Calculated properties

1. aqueous [TiF4(OH)(H2O)]²⁻, octahedral, doublet: B3LYP-D4/C-PCM with 12 explicit outer waters d_avg(Ti–F) 1.984 Å, mean Ti–OH bond distance 2.007 Å, average Ti–OH₂ bond length 2.293 Å, number of solute–outer water hydrogen bonds with the solute as donor 3, H-bond count with outer waters (solute as acceptor) 9